compound; space group; observed; theory; remark; calculated energy gap [eV]
Rb2Ta4O11; C2/m; -; r2SCAN meta-GGA; -; 3.95
monoclinic Lu2PbTe4; C2/m, #12; -; HSE06 hybrid DFT; -; 1.98
cubic Pt3Yb; Pm-3m, #221; -; r2SCAN meta-GGA; -; 0.00
Pt2Te3Se; P-3m1; -; r²SCAN+rVV10; -; 0.00
rhombohedral Na2K3Se4I; R-3m, #166; -; DD-r²SCANH with spin-orbit coupling; -; 2.98
C14 Laves phase DyMg2; P63/mmc; -; DFT (PBE); 4f levels left out; 0.00
chalcopyrite AgTlSe2; -; AgTlSe2 (phase not stated): band gap 0.7 eV; PBE0; -; 0.63
monoclinic Lu3GdS6; P21/m, #11; -; r2SCAN meta-GGA; -; 1.28